First-principles data

[r2SCAN+U] LiNiVF7 (C2), element: Li: hull distance of the fully Li-depleted structure = 43 meV atom⁻¹